formula	symmetry	system	functional	remark	result
Ca3SeC3	P-6m2	(11-20) surface, 6.1 Å film	DFT-HSE06	-	calculated bandgap 0.9 eV
Hf2Ge	I4/mcm	-	SevenNet-0 (machine-learned potential)	-	volume per atom 19 Å³/atom
Pd6B	C2/c	neutral vacant boron site, periodic cell with 42 atoms	DFT-PBEsol	-	electronic density of states near the Fermi level (within about 0.4 eV) 1.133 states/eV per atom
Pd2Te3	P-3m1	neutral Te interstitial, 30-atom cell	HISS	-	electronic density of states near the Fermi level (within about 0.4 eV) 0.422 states/eV per atom
MnSc2Mg	P4/mmm	-	PBEsol+DMFT	-	calculated bandgap 0.0 eV
Bi2ZnZr3Hf3	P31m	silicon-for-bismuth substitution, site fraction 1/12	DFT-r2SCAN	-	ΔE_sub -0.6 eV
Au2Mg4Ca(001) surface	P42/mnm	11.1 Å thick layer	v2-sregTM	-	workfunction 3.7 eV
SnCdCu2STe3	Cm	bismuth-for-tellurium substitution (site 2 of 2), site fraction 1/12	DFT (LDA)	doubtful: it includes the strain energy of another functional's geometry	ΔE_sub 1.1 eV
Al3TiHf2(10-10) surface	P63/mmc	13.9 Å thick layer	DFT-HSE06	-	electronic density of states near the Fermi level (within about 0.2 eV) 0.662 states/eV per atom
IrN2	P21/c	chlorine-for-nitrogen substitution (site 2 of 2), site fraction 1/32	DD-RSH-CAM	-	calculated widest band gap in the vicinity of the Fermi level 0.468 eV; calculated gap between the highest occupied and lowest unoccupied levels 0.468 eV
Rb3AuSn4	Pmmn	(100) surface, 17.7 Å film	DFT (LDA)	-	CBM depth below vacuum 2.6 eV
SnHgLa4Mg2	Pmmm	-	DFT-PBEsol	-	formation energy per atom -0.4 eV/atom
Pt3Ir4Fe2	C2/m	-	DFT (LDA)	not the ground state	net magnetization 0.6 μ_B/atom
PtHfSe2Te2	P-3m1	neutral selenium-on-hafnium antisite defect, periodic cell with 24 atoms	OFR2	doubtful	electronic density of states near the Fermi level (within about 0.4 eV) 0.225 states/eV per atom
SnGe4Si(100) surface	I-4m2	8.2-Å-thick slab passivated with hydrogen	HSEsol	-	calculated bandgap 1.4 eV
Ni3Pt4Mo	C2/m	neutral vacant nickel site (next to 4 Mo and 8 Pt), 32-site supercell, all Δμ = 0 relative to the elemental phases	PET-OMat-S (machine-learned potential)	-	E_f 1.4 eV
HfSe3	-	iodine-for-selenium substitution (3-fold site) in a sheet, site fraction 1/48	DFT-r2SCAN	-	workfunction 5.4 eV
Rh2Sc3(0001) surface	P-3m1	5.5 Å thick layer	r2SCAN+rVV10	-	electronic density of states near the Fermi level (within about 0.2 eV) 0.674 states/eV per atom
ordered CsBr0.6I0.4	C2/m	neutral interstitial iodine, periodic cell with 30 atoms	HISS	-	calculated widest band gap in the vicinity of the Fermi level 2.763 eV; calculated gap between the highest occupied and lowest unoccupied levels 1.988 eV; total spin moment per cell 1 μB; highest spin moment of any atom 0.463 μB
MnKF2Cl2	C2/m	-	PBEsol+DMFT	not the ground state	largest lasting magnetic moment of any d shell in the paramagnetic regime 3.951 μB; instantaneous d-shell moment (maximum over sites) 4.016 μB
BaRhBiO6	P312	-	sX-LDA	-	net magnetization 0.2 μ_B/atom
NiFe3Ti4	Pmmm	tantalum-for-titanium substitution (next to 8 Fe), site fraction 1/16	MACE-MPA-0 (machine-learned potential)	-	ΔE_sub 0.4 eV
MgCdZn4O6	Pm	neutral O vacancy (site 6 of 6), 24-atom cell, from the pure elements	DFT-PBEsol	-	E_f 3.2 eV
MgHN(110) surface	Ama2	7.0 Å thick layer	LAK	-	CBM depth below vacuum 2.4 eV
SnCuAu	P4/nmm	-	DFT (LDA)	doubtful	electronic density of states near the Fermi level (within about 0.4 eV) 0.334 states/eV per atom
InCa4Sb(101) surface	P4/mmm	8.6 Å thick layer	DFT-r2SCAN	-	surface energy 0.5 J m⁻²
Ni5Si	Cmmm	neutral Ni vacancy (site 3 of 3), 36-atom cell	DFT-HSE06	doubtful	total spin moment per cell 18.08 μB
Hf2Nb4CN5	P3m1	-	optB88-vdW	-	electronic density of states near the Fermi level (within about 0.4 eV) 0.319 states/eV per atom
RhIr2Cr(100) surface	I-4m2	3.8 Å thick layer	r2SCAN+rVV10	doubtful	net magnetization 0.7 μ_B/atom
HfIrCu4	F-43m	neutral Cu-on-Ir antisite, 24-atom cell	r2SCAN+SOC	-	electronic density of states near the Fermi level (within about 0.4 eV) 0.525 states/eV per atom
Sc9ZrIn2	P4/mmm	-	DFT-PBEsol	-	electronic density of states near the Fermi level (within about 0.4 eV) 1.348 states/eV per atom
Zn4Ag8Ca	C2/m	neutral vacant zinc site, 26-site supercell, all Δμ = 0 relative to the elemental phases	optPBE-vdW	doubtful: it includes the strain energy of another functional's geometry	E_f 0.5 eV